First-principles data

HSE06 on r2SCAN geometries gives an O atom (bonded to 2 In and 1 Ga at 1.90 to 2.13 Å) in a-InGaZnO4 (cooling rate 3 K/ps) (defect-free, quenched sample 4) (remark: such values missed their lab check; a learned potential made the glass) an oxygen-17 quadrupolar coupling C_Q of 5.93 MHz.